DFT results

With r2SCAN, we obtain for GaNPdSr₂ (space group P2₁/m) an abs. cross section per particle volume (small sphere in water, 400–700 nm) of 26 μm²/μm³ and an abs. cross section per particle volume (small sphere in water, 700–1350 nm) of 11 μm²/μm³.

Calculations on YRh2PdB (space group P4/mmm) with r2SCAN yield an abs. cross section per particle volume (small sphere in water, 400–700 nm) of 12 μm²/μm³ and an abs. cross section per particle volume (small sphere in water, 700–1350 nm) of 2.5 μm²/μm³.

Calculations on Hf6In5Sb (space group Cmmm) with r2SCAN yield an abs. cross section per particle volume (small sphere in water, 400–700 nm) of 14 μm²/μm³ and an abs. cross section per particle volume (small sphere in water, 700–1350 nm) of 5.8 μm²/μm³.

With r2SCAN, we obtain for AgBRh₂ (space group R3m) an abs. cross section per particle volume (small sphere in water, 400–700 nm) of 22 μm²/μm³ and an abs. cross section per particle volume (small sphere in water, 700–1350 nm) of 5.2 μm²/μm³.

With r2SCAN, we obtain for Hf₃N₂Sn (space group P6₃/mmc) an abs. cross section per particle volume (small sphere in water, 400–700 nm) of 15 μm²/μm³ and an abs. cross section per particle volume (small sphere in water, 700–1350 nm) of 3.7 μm²/μm³.

Calculations on BHf₂Sn (space group R-3m) with r2SCAN yield an abs. cross section per particle volume (small sphere in water, 400–700 nm) of 13 μm²/μm³ and an abs. cross section per particle volume (small sphere in water, 700–1350 nm) of 4.9 μm²/μm³.

With r2SCAN, we obtain for AlGa₂Zr (space group P4/mmm) an abs. cross section per particle volume (small sphere in water, 400–700 nm) of 14 μm²/μm³ and an abs. cross section per particle volume (small sphere in water, 700–1350 nm) of 4.5 μm²/μm³.

Calculations on Ag₂Eu (space group Imma) with r2SCAN yield an abs. cross section per particle volume (small sphere in water, 400–700 nm) of 30 μm²/μm³ and an abs. cross section per particle volume (small sphere in water, 700–1350 nm) of 6.0 μm²/μm³.